{"formula": "RuIr2TaO8", "sg": "Cmm2", "xc": "LAK", "remark": "doubtful: it includes the strain energy of another functional's geometry", "enthalpy of formation [eV/atom]": -1.71}
{"formula": "W3MoSe8", "sg": "Pmm2", "xc": "PBE+D3(BJ)", "first-shell Mo bond distance (max.) [Å]": 2.531}
{"formula": "FeNiSi2", "sg": "P21, no. 4", "case": "-1.5% (001) biaxial strain", "xc": "DFT-PBE", "cell volume per atom [A^3/atom]": 10.9}
{"formula": "Li2NbO6Ta", "sg": "R-3, no. 148", "case": "uniaxial strain ∥ [0001]: -3.6%, transverse dimensions constant", "xc": "DFT-PBEsol", "nearest-neighbor distance averaged over all atoms [Å]": 1.953, "smallest first-neighbour distance of tantalum [Å]": 1.968, "first-shell Ta bond distance (max.) [Å]": 1.968}
{"formula": "HfZr2TaMo2", "sg": "Imm2", "case": "+1.5% biaxial strain in the (001) plane", "xc": "DFT-PBEsol", "DOS near EF (about ±0.2 eV) [states/eV per atom]": 1.095, "strain energy Es [meV atom⁻¹]": 4.599, "average in-plane normal stress (+ tensile, − compressive) [GPa]": 2.526}
{"formula": "RuCuAl", "sg": "F-43m", "xc": "DFT-r2SCAN", "remark": "doubtful", "longitudinal wave speed cL in a polycrystal [km s⁻¹]": 5.020, "transverse sound velocity vt of the polycrystalline aggregate [km s⁻¹]": 1.519, "Debye temperature ΘD from the average sound velocity [K]": 209.2}
{"formula": "ordered Ga0.125Al0.875P", "sg": "Pm, no. 6", "xc": "PET-MAD-S 1.6 (machine-learned potential)", "remark": "without LO-TO splitting", "top zone-centre optical mode [1/cm]": 435}
{"formula": "N4O6Ti5Zr", "sg": "Cm, no. 8", "xc": "DFT-r2SCAN", "remark": "doubtful: it includes the strain energy of another functional's geometry", "enthalpy of formation [eV/atom]": -2.65}